Q: What does SCAN give for GeSiO4 [P1, No. 1] (C2 chemical order, 25% hetero-pairs) (remark: doubtful: it includes the strain energy of another functional's geometry)?
A: The energy relative to the ordered P21 structure is -20.56 meV atom⁻¹.